Calculated properties

At the PBEsol+D3 level, the BaAu2Sn(11-20) surface in R-3m (t_film = 11.9 Å) shows a work function of 3.80 eV. According to BEEF-vdW, the (010) surface of Sc6Ge2PTe3 in C2/m (11.8 Å film) has a work function of 4.19 eV. According to HSE06, the ZrIn3(100) surface in I4/mmm (t_film = 6.3 Å) has a work function of 4.06 eV. According to rMS-RPBEl, the YSc4(110) surface in I4/mmm (t_film = 7.0 Å) has a work function of 2.67 eV.